Simulation summary

Q: What does r2SCAN with semicore states give for an O atom (bonded to 1 In, 1 Ga and 1 Zn at 1.86 to 2.05 Å) in low-density amorphous InGaZnO₄ (4.75 g/cm³) (sample 7, generated by quenching, no defect introduced) (remark: such values missed their lab check; a learned potential made the glass)?
A: The ¹⁷O quadrupole coupling constant (C_Q) is 4.07 MHz.